RPBE//rev-vdW-DF2 run on CH₃I on Al/Cu-terminated η2-CuAl(001) (axis setting b < c < a) (remark: the same calculation in rev-vdW-DF2 missed its lab check) finished: E_ads (negative if bound) = -0.09 eV, E_f [CH₄(g)/HI(g)/H₂(g) reference] = 0.64 eV
RPBE//rev-vdW-DF2 run on Al(N(CH3)2)3 adsorbed on Al-terminated RuAl(100) precovered with 1.9 tmm per nm², 1.61 nm² cell, tmm: trimethylenemethane (remark: the same calculation in rev-vdW-DF2 missed its lab check on clean surfaces) finished: E_ads (negative if bound) = 0.25 eV, adsorption energy relative to that on the clean surface (positive = destabilized) = 1.40 eV
rev-vdW-DF2//r2SCAN+rVV10 run on Si(OEt)4 adsorbed on fluorinated β-Ga2O3(010), with 2.9 terminal F and 8.7 bridging F per nm², 0.73 intact molecules per nm² (remark: not checked against measurements; the surface is metastable, as it has a lower form) finished: adsorption energy E_ads (negative = exothermic) = -1.91 eV
rev-vdW-DF2 run on SiH2I2 adsorbed on Si-terminated IrSi(011) (axes b < a < c) precovered with 2.5 CH2CHCH2 per nm², slab cell with a surface area of 1.57 nm² (remark: this method missed its lab check on clean surfaces; it may split as it lands) finished: E_ads (negative if bound) = -0.46 eV
optB88-vdW//rev-vdW-DF2 run on Co(CH₂CHCH₂)(CO)₃ adsorbed on the N(CH₃)₂-precovered Si-terminated CoSi₂(111) surface (2.7 N(CH₃)₂/nm²), slab cell with a surface area of 1.49 nm² (remark: the same calculation in rev-vdW-DF2 missed its lab check on clean surfaces) finished: E_ads (negative if bound) = -0.93 eV, adsorption energy relative to that on the clean surface (positive = destabilized) = -0.24 eV
rev-vdW-DF2 run on N2O adsorbed on Mo(110) precovered with 1.1 PhMe per nm², slab cell with a surface area of 1.75 nm² (remark: this method missed its lab check on clean surfaces; an adsorbed state may be short-lived; it may split as it lands) finished: E_ads (negative if bound) = -2.40 eV
rev-vdW-DF2//r2SCAN+rVV10 run on acetic acid adsorbed on hydroxylated α-Al2O3(0001), with 5.1 terminal OH and 5.1 bridging OH per nm², coverage 0.73 per nm², intact (remark: not checked against measurements; a bond of the surface opens) finished: adsorption energy E_ads (negative = exothermic) = -1.35 eV
HSE06-D3//r2SCAN+rVV10 run on RuCp2 adsorbed on GaAs(100)-(2×2), ending in As dimers with one H each, coverage 0.78 per nm², intact (remark: not checked against measurements) finished: adsorption energy E_ads (negative = exothermic) = -0.84 eV
RPBE//rev-vdW-DF2 run on C₂H₅-precovered Ir(111) (4.8 C₂H₅ per nm²) with adsorbed Zn(C₂H₅)₂, slab cell with a surface area of 1.03 nm² (remark: the same calculation in rev-vdW-DF2 missed its lab check on clean surfaces; it may split as it lands) finished: E_ads (negative if bound) = 1.25 eV
optB88-vdW//rev-vdW-DF2 run on I* on Al-terminated θ-CuAl₂(001) with 21.9 Cu* per nm², slab cell with a surface area of 1.46 nm² (remark: the same calculation in rev-vdW-DF2 missed its lab check on clean surfaces; the surface itself rearranges; the layer rearranges into a lower form than its reference; the layer is metastable) finished: E_ads (negative if bound) = -2.29 eV, adsorption energy relative to that on the clean surface (positive = destabilized) = 0.54 eV
HSE06-D3//r2SCAN+rVV10 run on AsH₃ on GaN(0001), top Ga atoms three-quarters OH-terminated and one-quarter H₂O-terminated, 0.95 intact molecules per nm² (remark: not checked against measurements; the slab has an unscreened polarization field; the surface is metastable, as it has a lower form) finished: adsorption energy E_ads (negative = exothermic) = -0.27 eV
ωB97M-V//r2SCAN+rVV10 run on SiH₂Cl₂ on AlN(10-10) capped by one F per surface Al and one H per surface N, 1.08 intact molecules per nm² (remark: not checked against measurements; at best metastable, as a reacted form is lower in r2SCAN+rVV10) finished: adsorption energy E_ads (negative = exothermic) = -0.53 eV
optB88-vdW//rev-vdW-DF2 run on PF3 adsorbed on Al-terminated Ni2Al3(10-11) (remark: the same calculation in rev-vdW-DF2 missed its lab check; an adsorbate has partly split; some starts fell apart, so it may be short-lived) finished: E_ads (negative if bound) = -1.91 eV, E_f [HF(g)/PH₃(g)/H₂(g) reference] = -3.45 eV
optB88-vdW//rev-vdW-DF2 run on HCOOH on Rh(111) in the presence of preadsorbed acac (1.9 ligands/nm²), 1.57 nm² cell, acac: acetylacetonate (remark: the same calculation in rev-vdW-DF2 missed its lab check on clean surfaces) finished: E_ads (negative if bound) = -0.88 eV
r2SCAN+rVV10//rev-vdW-DF2 run on adsorbed O₃ on Ru(0001) bearing 1.3 preadsorbed 1,5-cyclooctadiene (cod) molecules per nm², 1.59 nm² cell, cod: 1,5-cyclooctadiene (remark: the same calculation in rev-vdW-DF2 missed its lab check on clean surfaces; includes a transfer of charge that depends on the cell, and is probably overstated; an adsorbed state may be short-lived; only a state on top of the layer, and a chemisorbed one may have been missed; it may split as it lands) finished: E_ads (negative if bound) = -1.09 eV
rev-vdW-DF2 run on SiH₂I₂ adsorbed on the Cp-precovered, Co/Si-terminated CoSi(100) surface (1.9 Cp/nm²), slab cell with a surface area of 1.56 nm² (remark: this method missed its lab check on clean surfaces; it may split as it lands) finished: E_ads (negative if bound) = -2.49 eV
rev-vdW-DF2 run on adsorbed Mo(PF₃)₆ on the Mo–Si-terminated t-MoSi₂(110) surface (t = tetragonal) (remark: this method missed its lab check) finished: E_ads (negative if bound) = -0.57 eV, ΔEf [Mo(s), HF(g), PH₃(g), H₂(g) reference] = -12.03 eV
RPBE-D3//r2SCAN+rVV10 run on adsorbed HBr on clean GaP(110), 0.80 intact molecules per nm² (remark: the same calculation in r2SCAN+rVV10 missed its lab check; at best metastable, as a reacted form is lower in r2SCAN+rVV10) finished: adsorption energy E_ads (negative = exothermic) = -0.33 eV
r2SCAN+rVV10 run on N₂O on Ge(100)-(2×1) where every dimer carries one OH on one atom and one H on the other, the OH always on the same side of the row, 0.78 intact molecules per nm² (remark: not checked against measurements; at best metastable, as a reacted form is lower in r2SCAN+rVV10) finished: adsorption energy E_ads (negative = exothermic) = -0.30 eV
optB88-vdW//rev-vdW-DF2 run on NiCp(NO) adsorbed on Ni-terminated δ-Ni2Si(100) (axes b < a < c) precovered with 13.4 Si per nm², 1.05 nm² cell (remark: the same calculation in rev-vdW-DF2 missed its lab check on clean surfaces; an adsorbed state may be short-lived) finished: E_ads (negative if bound) = -2.96 eV
rev-vdW-DF2 run on SiCl₄ adsorbed on Si-terminated NbSi₂(10-12) precovered with 9.1 Cl per nm², slab cell with a surface area of 1.53 nm² (remark: this method missed its lab check on clean surfaces; the surface itself rearranges; the layer rearranges into a lower form than its reference; the layer has a lower arrangement that the search missed; the search may have missed a lower arrangement of the layer; may include a further rebuilding of the surface) finished: E_ads (negative if bound) = -0.37 eV, adsorption energy relative to that on the clean surface (positive = destabilized) = 0.04 eV